Computed values

[LDA on PBEsol geometries] aluminum (Al) in #225, random substitution of aluminum by silver, defect-to-lattice-site ratio 12.0:100: density of states at the Fermi level = 0.38 states/(eV atom)